reactant adduct of the vapor-phase abstraction step Zn(C2H5)2 + OH → Zn(CH3CH)(C2H5) + H2O, multiplicity = 2 by PW6B95-D3(BJ)//ωB97X-D3(BJ) (remark: not checked against measurements) → H_rel (298 K, separated reactants as zero) -172.0 kJ/mol